[r2SCAN meta-GGA] tetragonal CuMn4Ti5 (space group P4/mmm): shortest Ti–Mn bond length = 2.53 Å, shortest Ti–Cu bond length = 2.67 Å